MACE-MPA-0 (machine-learned potential) run on Cu2TeSe (space group P3m1) finished: volume per atom = 22 A^3/atom
MACE-MPA-0 (machine-learned potential) run on orthorhombic Hg1 Se1 Sn1 Te1 (space group Pmm2), -1% uniaxial strain along [001] finished: volume per atom = 31 A^3/atom